When delta-Gd2Si2O7 (Pnma) is calculated with r2SCAN+U, at the ground state's structure, the estimated depth of Ce³⁺'s 5d level below the conduction band is 0.70 eV. We ran r2SCAN+U, at the ground state's structure on orthorhombic ScGdRb2O4 (Pbcn) and found that its estimated depth of Ce³⁺'s 5d level below the conduction band is 0.32 eV. We ran PBEsol, at the ground state's structure on tetragonal Sr3SiO5 (P4/ncc) and found that its estimated depth of Ce³⁺'s 5d level below the conduction band is 0.98 eV. When vaterite-type YBO3 (C2/c) is calculated with r2SCAN+U, at the ground state's structure, the estimated depth of Ce³⁺'s 5d level below the conduction band is 0.93 eV.